Computed values

formula	space group	theory	calculated energy band gap [eV]
GaIn₅P₄Sb₂	C222	DFT-HSE06	0.68